formula  symmetry  system  theory  remark  result
vacant O site with N introduced at the defect near the boundary between Si₄O₅N₂ and (001)-oriented Si  -  0.3 Å into the amorphous Si4O5N2 from interface 1  HSE06 hybrid DFT  one site in one model; this method missed its lab check  Fermi energy relative to the Si VBM at which charge states +1 and 0 are equally stable 0.01 eV; Fermi energy relative to the Si VBM at which charge states 0 and -1 are equally stable 0.16 eV
ZrSiO4  I41/amd  Al on Si's site next to a vacancy of O, charge 0, spin 1/2, about Cs symmetry, nucleus: Si with 4 O at 1.63 to 1.65 Å, 5.51 Å from the atom with the most spin  DD-PBE0 on HSE06 geometries  the isotropic part lacks core polarization  ²⁹Si isotropic hf coupling (Axx + Ayy + Azz)/3 -16.1 MHz; axial component b of the ²⁹Si hyperfine tensor (A∥ = a + 2b) -0.61 MHz
Ru(0001) surface with a 1/4 ML p(2×2) oxygen adlayer in hcp hollow sites  -  Zn atom (in C2H5Zn; bonded to C, and to 3 Ru of the surface) of reacted ZnEt2 (split into C2H5Zn (on Ru) and C2H5 (on Ru)), coverage 0.57 per nm²  PBEsol ΔSCF on r²SCAN+rVV10 geometries  its lab check passed, but had no case like this; its calibration, in a metal, may not carry over; other products may be lower  binding energy of the Zn 2p3/2 photoemission line (zero at the Fermi level, calibrated using one measured line) 1021.11 eV
reaction Rh(acac)(cod)* + O* → Rh(cyclo[CCH2CH2CHCHCH2CH2CH])(acac)* + OH* on Rh(211)  -  acac: acetylacetonate, cod: 1,5-cyclooctadiene  r²SCAN+rVV10//rev-vdW-DF2  this method puts whole depositions too far uphill; an adsorbate's ring lies on the surface, and has nearly left its metal; the slab's lower magnetic state isn't used  ΔEr (each adsorbed species calculated separately) -0.58 eV
Zr(CH3O) adsorbed on Si-terminated ZrSi2(021) (axes c < a < b)  -  -  rev-vdW-DF2  -  q_Bader(ads) 0.96 e; ΔΦ upon adsorption (1 adsorbate per 0.92 nm²) -0.70 eV; highest harmonic wavenumber of the adsorbate 2984 cm-1
gas-phase ion-pair formation e⁻ + MgCp(NEt2) → MgCp⁻ + NEt2⁺ (rearranged) + e⁻  -  -  B2GP-PLYP-D3(BJ)//ωB97X-D3(BJ)  not checked against measurements  thermodynamic energy threshold E_thr at 0 K 7.17 eV
low quartz (SiO₂)  -  boron at an interstitial site (Bᵢ), net spin 1 μB at charge 0 and 0 μB at charge -1, in a metastable form at charge 0  r2SCAN meta-GGA  one charge is never the lowest (negative U); such energies were too low in their lab check  Eem for electron capture at q = 0 (vertical, if radiative) 1.13 eV; vertical photoionization energy for electron emission from charge state -1 4.42 eV; vertical emission energy for radiative capture of a hole by the defect in charge state -1 2.19 eV; E_opt (vertical), hole photoionization to the valence band from charge 0 5.47 eV
aqueous-phase silicon–nitrogen bond hydrolysis assisted by NH₃ in silicon nitride modeled as the Si(OH)₂F-NHSiH₃ cluster  -  3 further explicit waters, etchant at 1 mol/L, an alternative to the lowest path found, associative path  r²SCAN-D4/SMD//B3LYP-D4  this method missed its lab check; a structure keeps a stray imaginary mode; ωB97M-V's Si-N barriers are far below those from measured etch rates  activation free energy at 25 °C (largest rise from the reactants or any earlier minimum) 35.4 kJ/mol